Computed values

formula, space group, case, functional, remark, result
Mg2InGa, F222, -, r2SCAN+D3(BJ), doubtful, density of states within about 0.4 eV of the Fermi level 0.368 states/eV per atom
CoRhAs2(010) surface, "P2_1/m, no. 11", 5.3-Å-thick slab, r2SCAN, -, work function 4.95 eV
Ag2Te3Mo3O16, C2, "neutral O vacancy (site 3 of 8), 24-atom cell", r2SCAN, -, mean outward shift of the defect site's first shell of neighbours 0.177 Å; largest shift of a host atom 1.605 Å
BaRhTeO6(11-20) surface, "P312, no. 149", 5.2-Å-thick slab, r2SCAN, -, electron affinity 5.14 eV
BeCdGe2As4, "I-4, no. 82", "neutral Ge_As center, 32-atom simulation cell", SG4, -, theoretical gap between filled and empty levels 0.000 eV
TaW2CrN4, P1, "neutral W vacancy (site 2 of 2), 32-atom cell", mBEEF, -, density of states within about 0.4 eV of the Fermi level 0.242 states/eV per atom; spin polarisation near the Fermi level -2.50 %; net spin moment of the cell 0.442 μB; largest spin moment on one atom 2.944 μB
PtGe2(111) surface, "Fm-3m, no. 225", 10.4-Å-thick slab, HSE06, -, work function 4.40 eV
CeTi2O6(11-20) surface, "P-31m, no. 162", 5.1-Å-thick slab, PBEsol, -, electron affinity 5.31 eV
BaSc2Ni9, R-3m, -, r2SCAN, doubtful, bulk modulus 134 GPa
Ag2CdSnS4, "Pm, no. 6", "neutral V_Ag center (site 1 of 2), 32-atom simulation cell, with respect to the elemental phases", SCAN+rVV10, doubtful: it includes the strain energy of another functional's geometry, formation energy 1.00 eV
Sc5AsSe5(010) surface, "C2/m, no. 12", 8.1-Å-thick slab, PBEsol, -, work function 3.66 eV
TaIr2Ga, "P4/mmm, no. 123", "neutral H_i center, 32-atom simulation cell", LDA, -, density of states within about 0.4 eV of the Fermi level 0.372 states/eV per atom
Sr3Zn3Ga, "P-1, no. 2", -, r2SCAN, -, theoretical band gap 0.00 eV
V5Mo4Rh, P4/mmm, "(110) surface, 8.6 Å film", r2SCAN, -, surface energy 2.76 J/m²
Sc2Cu2Bi, P4/mbm, "(101) surface, 5.0 Å film", r2SCAN, -, density of states within about 0.2 eV of the Fermi level 0.873 states/eV per atom
ZrPdHg2, "P4/mmm, no. 123", -, PBEsol+DMFT, -, largest lasting moment of a d shell in the paramagnet 0.022 μB; largest instantaneous moment of a d shell 0.704 μB; mass enhancement of the quasiparticles 1.006
Y6RuSb2, P-62m, "(10-10) surface, 7.0 Å film", HSE12s, -, work function 2.90 eV
MoIr3, "P6_3/mmc, no. 194", "Y_Ir center, 1 out of 18", r2SCAN, -, lattice constant a 5.549 Å; lattice constant c 4.439 Å; mean distance from the doped site to its 12 nearest neighbours 2.825 Å; change in volume per atom 2.861 %
AuAg2, Fddd, "Cu substituting for Ag (next to 8 Ag and 4 Au), 1 in 16", r2SCAN, -, lattice constant a 5.883 Å; lattice constant b 5.885 Å; lattice constant c 23.77 Å; mean distance from the doped site to its 12 nearest neighbours 2.851 Å; change in volume per atom -1.270 %
HfTe2, "R-3m, no. 166", "isolated sheet, 1 monolayer", HSE12, doubtful, theoretical smallest direct gap 1.377 eV
RhCo4Al5(101) surface, "P4/mmm, no. 123", 11.2-Å-thick slab, r2SCAN, -, work function 4.07 eV
Ge3Te4, "R-3m, no. 166", -, rVV10, -, density of states within about 0.4 eV of the Fermi level 0.626 states/eV per atom
Pb4SnSSe4(100) surface, "I4/m, no. 87", 19.1-Å-thick slab, PBEsol, -, ionization potential 4.43 eV
TiV7, "R-3m, no. 166", -, PBEsol, -, lattice constant a 8.462 Å; lattice constant c 10.32 Å